Compound & Theory & Remark & Allen-Feldman thermal conductivity at room temperature [W/(m·K)] & Thermal diffusivity α at room temperature [mm²/s] \\
\hline
glassy Se45Ge37Si18 & r2SCAN+rVV10 & a learned potential made the glass; this method failed its lab check; its conductivities tend to be low & 0.199 & 0.139 \\
glassy Ge38Te29Se27Sb6 & r2SCAN+rVV10 & a learned potential made the glass; this method failed its lab check; its conductivities tend to be low & 0.161 & 0.121 \\